Calculated properties

| compound | space group | system | functional | remark | result |
|---|---|---|---|---|---|
| c-indium sesquioxide | - | Zn(In)–Sn(In) complex, charge +1, spin 1/2, on the In site with 6 O at a mean 2.19 Å and the In site with 6 O at a mean 2.19 Å, about C1 symmetry, nucleus: In with 6 O at 2.15 to 2.19 Å, 2.17 Å from the atom with the most spin | HSE06 | a lower, rearranged state exists | e²Qq/h of ¹¹⁵In -105 MHz; quadrupole asymmetry parameter 0.17; Voronoi spin population of the atom -0.009 electrons; local s-channel spin population (PAW-sphere projection) -0.005 electrons; l = 1 component of the spin population in the atom's PAW sphere -0.007 electrons; atomic d spin population ρ_d (PAW sphere) -0.001 electrons |
| indium gallium zinc oxide | P2/m, monoclinic | point defect Vac(O), Ga and Zn ordered in rows, charge +1, spin 1/2, on the O site with 3 In and 1 Zn at a mean 2.12 Å, about Cs symmetry, nucleus: In with 6 O at 2.15 to 2.21 Å, 5.81 Å from the atom with the most spin | DD-PBE0 on HSE06 geometries | this charge is never the stable one | e²Qq/h of ¹¹⁵In 152 MHz; Voronoi spin population of the atom 0.002 electrons |